First-principles data

compound; symmetry; system; method; remark; result
clean AlN(10-10); -; "reaction NH3(g) → NH2* + H* (dissociative adsorption; NH2 goes to the Al atom and H to the N atom) at two bonded surface atoms (bare Al and bare N), 1.23 nm² cell"; transition-state theory on rev-vdW-DF2//r²SCAN+rVV10; r2SCAN+rVV10 missed its lab check on barriers; "log10 of the rate constant in s⁻¹ from the adsorbed state at 1100 °C 11.1; log10 of the rate constant in s⁻¹ from the adsorbed state at 1350 °C 11.5; log10 of the rate constant in s⁻¹ from the adsorbed state at 1600 °C 11.7"
Zr-substituted anatase TiO2 (1 Zr on Ti sites per 8 formula units); -; space group P-42m, zero stress; GGA-PBEsol; not checked against measurements; "minimum Γ-point optical phonon wavenumber (24-atom cell, without LO/TO splitting) 57 cm^-1; highest long-wavelength optical phonon frequency (24-atom cell, no longitudinal-transverse splitting) 830 cm^-1"
β-Ga2O3; C2/m; Al on Ga's site next to interstitial O, charge -1, spin 1/2, on the Ga site with 6 O at a mean 2.00 Å, about C1 symmetry, nucleus: Ga with 6 O at 1.93 to 2.19 Å, 2.49 Å from the atom with the most spin; DD-PBE0 on HSE06 geometries; "this charge is never the stable one; the isotropic part lacks core polarization"; "Fermi contact term for ⁶⁹Ga -39.0 MHz; axial hyperfine coupling constant b of ⁶⁹Ga (with A∥ = a + 2b) -1.14 MHz"
gas-phase DI channel e⁻ + LaCl2(NCO) → 2e⁻ + LaCl(NCO)⁺ + Cl; -; -; B2GP-PLYP-D3(BJ)//ωB97X-D3(BJ); not checked against measurements; thermochemical threshold at 0 K 11.09 eV
nitrogen-doped t-HfO2 (P42/nmc), anion-site dopant fraction 3.12%, compensating oxygen-vacancy fraction 1.56% of O sites; -; epitaxially constrained to the polar phase's 0% biaxially strained (111) plane, in its own most stable orientation, Hf32O61N2 cell; DFT-LDA; "not checked against measurements; the tetragonal cell is distorted, and is tetragonal only on average"; "pseudocubic short-axis length 5.031 angstrom; intermediate axis length of the pseudocubic unit cell 5.047 angstrom; longest cell edge in the pseudocubic setting 5.089 angstrom"
β-Si3N4; P63/m, #176; Y dopant on a Si site (Y(Si)), charge -2, spin 1/2, about Cs symmetry, nucleus: Y with 5 N at 2.11 to 2.75 Å, part of the defect and with the most spin; PBEsol on HSE06 geometries; this charge is never the stable one; site spin magnetisation (Voronoi-cell integration) 0.217 electrons
amorphous In-Ga-O with In:Ga = 1:2; -; "Ga atom (bonded to 5 O; 3.78 Å from the defect) at an O vacancy holding two H (charge +2; as one H on metal and a hydroxyl; the missing O was bonded to 4 Ga; nearest metals Ga at 1.8 Å, Ga at 2.0 Å, Ga at 2.2 Å, Ga at 2.2 Å and Ga at 3.3 Å)"; LAK on r²SCAN geometries; "such values missed their lab check; a learned potential made the glass"; ⁷¹Ga quadrupole coupling C_Q (eQV_zz/h) -13.2 MHz
amorphous In-Zn-O with In:Zn = 2:1; -; "O atom (bonded to 3 In and 1 Zn; 2.74 Å from the defect) at an O vacancy holding one H (charge -1; as H on metal; the missing O was bonded to 3 In; nearest metals In at 2.0 Å, In at 2.0 Å, In at 2.2 Å, In at 3.3 Å and In at 3.8 Å)"; r²SCAN; "such values missed their lab check; a learned potential made the glass; the structure isn't a minimum in HSE06; it may ionize in a larger cell; metals trap two of the electrons, and in HSE06 such forms are almost never as stable as charge +1; includes a lasting rearrangement of the glass"; "¹⁷O quadrupolar coupling constant C_Q 2.79 MHz; quadrupolar asymmetry 0.59"
alpha-cristobalite SiO2 (101) surface, single silanol coverage 4.9 /nm²; -; reaction O-H* + MoCl5 → O-MoCl4* + HCl (first ligand exchange), cell cross-section 1.63 nm² parallel to the surface; r²SCAN+rVV10; this method missed its lab check on barriers; "activation energy with respect to the adsorbed reactant 0.51 eV; transition-state energy relative to the separated reactants -0.44 eV; E_a,rev (from an intermediate) 0.60 eV; overall reaction barrier, maximum energy rise from any state to a subsequent state, including product desorption 0.52 eV"
a Si dangling bond (backed by two Si and one O) near the interface of Al2O3 on Si(001); -; 0.6 Å into the Si from interface 1, the upper (001) face of Si against Al2O3, total charge 0, reaction: Si• + H2O → Si-OH + H; HSE; "one path at one site in one model; the released atom ends up bonded, not free; an end point may not be fully relaxed; more than one step, with one saddle converged; the path dips below its start; not checked against measurements"; barrier for the forward reaction 0.29 eV
amorphous InGaZnO4 with a low mass density of 5.53 g cm⁻³; -; O atom (neighbours Ga at 1.86 Å (which has 4 O), Zn at 1.94 Å (4 O), In at 2.32 Å (6 O), In at 2.40 Å (6 O)), no defects, quench #4, broadening = 1 eV, energy calibrated to expt. ZnO peak; r²SCAN with a full core hole; "such values missed their lab check; a learned potential made the glass"; "O K-edge absorption onset at a cross section of 0.25 Mb 532.15 eV; center of mass of the O K-edge XAS spectrum between 528 and 548 eV 538.60 eV; 1st peak energy in O K-XANES (of 3 peaks) 533.8 eV; position of the 2nd of 3 oxygen K-edge absorption peaks 536.8 eV; oxygen K-edge NEXAFS peak position (3rd peak out of 3) 545.8 eV"
cubic In2O3; -; Si dopant on an O site (Si(O)); r²SCAN with HSE06 band edges; an unsure finite-size correction; "ZPL energy for hole capture by the +4 charge state 1.71 eV; d_FC (hole capture, initial charge state +4) 1.07 eV; PL band width W(300 K) for hole capture by the +4 state 0.59 eV"
amorphous In-Ga-Zn oxide (In:Ga:Zn = 4:2:3); -; "O atom (bonded to 2 In, 1 Ga and 1 Zn; to 1 In, 1 Ga and 1 Zn without the defect; 3.80 Å from the defect) at an O vacancy holding one H (charge -1; as H on metal; the missing O was bonded to 3 In and 1 Zn; nearest metals In at 2.2 Å, In at 2.2 Å, Zn at 2.3 Å, In at 2.3 Å and Ga at 3.2 Å)"; HSE06 on r²SCAN geometries; "such values missed their lab check; a learned potential made the glass; it may ionize in a larger cell; metals trap two of the electrons, and in HSE06 such forms are almost never as stable as charge +1"; ¹⁷O quadrupolar coupling constant C_Q -2.78 MHz
amorphous In-Ga-Zn oxide (In:Ga:Zn = 2:2:1); -; "Zn atom (bonded to 3 O; 3.44 Å from the defect) at interstitial H (charge -1; as H on metal; nearest metals In at 1.8 Å, In at 2.1 Å, Ga at 3.3 Å, Zn at 3.4 Å and In at 3.6 Å)"; r²SCAN; "such values missed their lab check; a learned potential made the glass; usually not the lowest form at this charge"; "QCC C_Q for Zn-67 38.3 MHz; quadrupolar asymmetry 0.74"
SiF2 adsorbed on Co/Si-terminated CoSi2(110); -; -; detailed balance with unit sticking on rev-vdW-DF2; this method missed its lab check on binding energies; "log₁₀ of the desorption rate coefficient in s⁻¹ at 200 °C -3.0; log₁₀ of the desorption rate coefficient in s⁻¹ at 300 °C 0.4; log₁₀ of the desorption rate coefficient in s⁻¹ at 400 °C 2.8"
substrate-free HfO2 film 5 cation layers thick, cut parallel to the (001) plane of the monoclinic P21/c crystal; -; bare surfaces; HSE06 on r²SCAN+rVV10 geometries; "this method missed its lab check; the k-mesh can miss a band edge"; average bulk-referenced IP of the two surfaces 8.50 eV
O vacancy near the interface of SiO2 on polar 4H-SiC surfaces; -; amorphous SiO2 on 4H-SiC(000-1) (C face), interface no. 2, 2.5 Å from the interface into the SiO2, site with 2 Si nearest neighbours; HSE; "one site in one model; one charge is only metastable; this method missed its lab check"; "Fermi level above the amorphous SiO2 VBM at which charge states 0 and -1 have equal formation energy 5.94 eV; E_CBM(a-SiO2) − ε(0/-1) 1.54 eV; -1/-2 trap level above the valence band edge of 4H-SiC 4.10 eV; -1/-2 ionization level below the CBM of 4H-SiC -0.96 eV; Fermi level above the amorphous SiO2 VBM at which charge states -1 and -2 have equal formation energy 6.35 eV; E_CBM(a-SiO2) − ε(-1/-2) 1.12 eV"
Y-doped wurtzite Ga0.75Sc0.25N with Y on 4.17% of cation sites; -; σ = 0, Ga34Sc12Y2N48 SQS (one configuration), homogeneous P reversal, wurtzite → h-BN-like → inverted wurtzite; GGA-PBEsol; "the same calculation in r2SCAN+rVV10 missed its lab check; real films switch at far lower fields"; "intrinsic coercive field from max. dE/dP along the path, forward switching 21.3 MV/cm; intrinsic coercive field from the maximum slope of the switching path, backward 21.3 MV/cm"
Mo(OH)Cl2* → MoCl2* + OH* on the Mo/N-terminated β-Mo2N(001) surface; -; -; optB88-vdW//rev-vdW-DF2; this method puts whole depositions too far uphill; ΔE of reaction with adsorbates at infinite separation 0.22 eV
Si(100)-(2×1), with one F on each dimer atom; -; "etch step (*O)(*Si)(*SiF)SiF + F(g) → (*Si)(*SiF)SiF2 + *O• (F• breaking the Si-O back bond, from the Si side; O inserted in one of its back bonds), 1.18 nm² cell"; r²SCAN+rVV10; "this method missed its lab check on barriers; no saddle was found; semilocal DFT tends to lower or remove radicals' barriers"; barrier height measured from the initial state of the reaction path 0.00 eV
ionizing electron–Fe(CO)4 collision in the gas phase that yields the Fe(CO)3 cation, a neutral CO fragment and 2 free electrons; -; -; PBE0-D3(BJ)//ωB97X-D3(BJ); "not checked against measurements; a ground state's spin is unsure"; thermochemical threshold at 0 K 8.49 eV
V_O near the SiO2/Si(110) interface; -; 4.7 Å from interface 2 in a-SiO2, coordinated by 2 Si; HSE; "one site in one model; this method missed its lab check"; a_iso (29Si, atom with the most spin, q = +1) -1077.0 MHz
gas-phase DI channel e⁻ + AlCl(OH)2 → 2e⁻ + Al(OH)2⁺ + Cl; -; -; PBE0-D3(BJ)//ωB97X-D3(BJ); "not checked against measurements; a structure keeps a stray imaginary mode"; thermochemical threshold at 0 K 12.35 eV
N on O's site in amorphous In-Ga-Zn oxide (In:Ga:Zn = 2:1:1); -; at an O site originally bonded to Zn at 1.99 Å, Zn at 2.02 Å, In at 2.15 Å, In at 2.17 Å, Fermi level at the conduction band minimum, against ½N2 and ½O2; HSE; "a learned potential made the glass; not checked against measurements, and a related check on crystals missed; one site in one model"; "formation energy in charge state +1 6.38 eV; formation energy in charge state -1 3.97 eV"